Calculated properties

formula	space group	case	method	remark	formation energy [eV]
NaCl-type strontia	-	neutral oxygen vacancy, 32-atom cell, Sr-rich	PET-OMat-S (machine-learned potential)	-	0.94
GeO₂ (germanium oxide)	P4₃2₁2	neutral oxygen vacancy, 24-atom cell, O-rich	rev-vdW-DF2	doubtful: it includes the strain energy of another functional's geometry	3.02
GaAl₂Sb₃	P3m1	neutral aluminum vacancy (site 2 of 2), 24-atom cell, from the pure elements	PBE+D3	doubtful: it includes the strain energy of another functional's geometry	2.14
SnSeS	Imma	neutral sulfur-on-selenium antisite defect, 24-atom cell, from the pure elements	DFT (PBE)	-	-0.01